DFT results

(2×1) Si0.5Ge0.5(100) with one chlorine atom chemisorbed on each atom of the surface dimers, etch step (*Si)GeCl3 → *SiCl + GeCl2(g) (GeCl2 leaving; once the site has reacted with 2 Cl2), at the Ge that starts bonded to Cl at 2.18, Cl at 2.18, Cl at 2.20, Cl at 2.77 and Si at 2.53 Å, whose 2.18 Å bond breaks, whose 2.53 Å bond breaks, 1.22 nm² cell by r2SCAN+rVV10 (remark: this method missed its lab check on barriers; a lower path may exist; includes the strain of a crowded layer; may include the relief of strain in an etched pit; one random arrangement of the alloy; other bonds change too) => reverse barrier (from the adsorbed products) 0.98 eV
CH3 adlayer on the Al/Cu-terminated (101) surface of θ-CuAl2, supercell area of 1.41 nm² by optB88-vdW//rev-vdW-DF2 (remark: not checked against measurements; the surface itself rearranges; at best metastable in rev-vdW-DF2; may be far too high, as forms that rebuild the surface were set aside) => mean adsorption energy per adsorbate (negative if bound) (10.7 per nm²) -1.66 eV